Formula & Space group & System & Method & Remark & Result \\
\hline
Ba1 Se3 Si1 (001) surface & C2/m, #12 & d$_{slab}$ = 5.3 Å & hybrid DFT (HSE06) & - & calculated direct band gap 3.568 eV \\
Al1 Au1 Ta1 & P4/nmm, #129 & - & DFT (r2SCAN) & - & near-Fermi-level density of states (DOS, window half-width ≈ 0.2 eV) 0.440 states/eV per atom \\
Cl5 F1 Pb2 & I4mm, #107 & - & DFT-PBEsol & - & electron effective mass m* 0.35 m₀ \\
Al1 As4 Ga1 In2 & I$\bar{4}$2m, #121 & Pb substituting for Ga, 1 out of 5 & DFT (r2SCAN) & doubtful & ΔE$_{sub}$ 1.41 eV \\